DFT results

At the HISS level, interstitial H near the Si(110)/SiO2 interface (z = 5.2 Å into a-SiO2 (z = 0 at interface 2), nearest bonded atoms 1 O at q = +1 and 1 Si at q = -1) (remark: one site in one model; shallow levels aren't counted; its depth differs with its charge) shows a stable charge across the gap of Si of 1 e.